First-principles data

Mo1 Pt1 Ru1 W1 (Pmmm, #47) (on the lattice of NbMoRuPt) was studied in r2SCAN+SOC, where its computed band gap equals 0.00 eV.

Within mBJ, Ge7 Si1 (P-4m2, #115) is found to have a computed band gap of 0.87 eV.